First-principles data

Slip by 1/2[1-11] on (110) in NiAl (Pm-3m) (under 2% compressive biaxial strain in the plane) was studied in RPBE on r2SCAN geometries (remark: not checked against measurements), where its γ_us (normal relaxation only) equals 779 mJ/m² and its generalized stacking fault energy (GSFE) at the end of the slip path, relaxed only normal to the fault plane equals 660 mJ/m².